Computed values

crystal & space group & case & functional & remark & result \\
\hline
BaSi & Cmcm & at 1 GPa & GGA-PBEsol & - & computed E$_{g}$ 0.00 eV \\
lanthanum aluminium oxide & Imma, orthorhombic & pressurized to 3 GPa & GGA-PBEsol & - & maximum distance from Al to its first-shell neighbors 1.889 Å; change in cell volume -1.466 % \\
Al1 Ga2 In1 O6 & Cm, monoclinic & +1.6% biaxial strain in (001), no Poisson relaxation & HSE06@PBE & - & computed minimum direct band gap 3.852 eV \\
As4 Si2 Sr3 & C2/c, monoclinic & - & r²SCAN & - & electron effective mass m* 0.42 m₀ \\
TiS & P63/mmc & -1% uniaxial strain along [0001] & MS2 & - & D(E) averaged from about 0.2 eV below to about 0.2 eV above E$_{F}$ 0.591 states/eV per atom; mean Fermi velocity ⟨v$_{F}$⟩ 2.752 10⁵ m/s \\
CdCl2-type NiCl2 & R-3m & -2% biaxial strain in the (0001) plane & LDA & without LO-TO splitting & top zone-centre optical mode 286 cm-1 \\
In2 Se4 Sn1 & - & sheet & r²SCAN & - & computed E$_{g}$ 0.00 eV \\
Al3 In1 N4 & Pm, monoclinic & +3% biaxial strain parallel to (001) & HSE06@PBE & - & computed E$_{g}$ 3.00 eV \\
I6 Rb3 Sc1 & Fm-3m, cubic & - & HSE & - & computed minimum direct band gap 3.636 eV \\
Nb2 Sb3 Ta1 & Cm, monoclinic & - & GGA-PBE & - & average volume per atom 21.4 Å3/atom \\
CdZnSe2 & P-4m2 & - & Stillinger-Weber (force field) & - & energy per atom referenced to the Pmc21 structure 4.29 meV per atom \\
ZrGeO4 & P2/c & - & rigid-ion Morse (force field) & - & VRH shear modulus G 59.55 GPa; aggregate Young's modulus Y (VRH) 162.9 GPa; Poisson's ratio ν$_{H}$ in the Hill approximation 0.367; v$_{L}$ (polycrystal) 7.417 km s⁻¹; transverse elastic wave velocity in the polycrystal 3.396 km s⁻¹; θ$_{D}$ from elastic constants 494.8 K \\